Simulation summary

| Formula | Space group | Method | Volume-normalized absorption cross section of a small nanosphere in water (400–700 nm) [μm²/μm³] | Volume-normalized absorption cross section of a small nanosphere in water (700–1350 nm) [μm²/μm³] |
|---|---|---|---|---|
| RhZn3 | Pm-3m | DFT (r2SCAN) | 26 | 4.5 |
| Fe2Co3 | R-3m | DFT (r2SCAN) | 14 | 5.9 |
| Cd2PbAs2 | P-3m1 | r2SCAN+rVV10 | 8.0 | 1.7 |
| SrPdGa2Si | Imm2 | DFT (r2SCAN) | 14 | 7.4 |
| WNi5Cu2 | I4/mmm | DFT (r2SCAN) | 9.9 | 2.6 |
| ordered Li2AuIn0.5Al0.5 | P-4m2 | DFT (r2SCAN) | 53 | 1.4 |
| silver tin diselenide (AgSnSe2) | R-3m | DFT (r2SCAN) | 12 | 9.1 |
| TaNi12Ge3 | P4/mmm | DFT (r2SCAN) | 14 | 2.5 |
| Co5B2P | I4/mcm | DFT (r2SCAN) | 16 | 4.7 |
| YMg2Ga | P4/mmm | DFT (r2SCAN) | 18 | 5.9 |
| NbPd9Ga2 | P4/mmm | DFT (r2SCAN) | 11 | 2.8 |
| Y3PdIn3Ge2 | P-62m | DFT (r2SCAN) | 12 | 4.6 |
| SrNiSn2 | Cmcm | DFT (r2SCAN) | 18 | 9.1 |
| TaNi4Al3 | R-3m | DFT (r2SCAN) | 15 | 5.8 |
| SmZn2Al2 | I4/mmm | DFT (r2SCAN) | 12 | 4.8 |
| Ni9Si4B2 | I-42m | DFT (r2SCAN) | 16 | 5.5 |
| La8PtAg2 | C2/m | DFT (r2SCAN) | 21 | 3.7 |
| Ba2Pt2Al | C2/c | DFT (r2SCAN) | 25 | 5.3 |
| Sr2Pd4Bi3As | P-4m2 | DFT (r2SCAN) | 29 | 5.9 |
| Pt5InP | P4/mmm | DFT (r2SCAN) | 13 | 3.0 |
| ScGa2 | Imma | DFT (r2SCAN) | 11 | 6.1 |
| La2RuPd | P4/mmm | DFT (r2SCAN) | 14 | 4.8 |
| Pd3Pt | Cmmm | DFT (r2SCAN) | 13 | 2.4 |
| Ca3Pd7Al2 | R-3m | DFT (r2SCAN) | 23 | 4.9 |
| Sr2PdCuP2 | P-6m2 | DFT (r2SCAN) | 16 | 11 |
| AgMnOSe | P4/nmm | DFT (r2SCAN) | 7.0 | 27 |
| SrLa2MgRh | P4/mmm | DFT (r2SCAN) | 28 | 6.6 |
| Ca2Cu3AuGa4 | P-4m2 | DFT (r2SCAN) | 28 | 3.7 |
| Ti2GaB2 | Cmmm | DFT (r2SCAN) | 13 | 5.3 |
| Ho2Ni3Si5 | Ibam | DFT (r2SCAN) | 13 | 5.8 |
| Au7GaSn2Sb2 | I4/mmm | DFT (r2SCAN) | 18 | 2.5 |
| Hf2ZrSnN | Cmcm | DFT (r2SCAN) | 16 | 5.8 |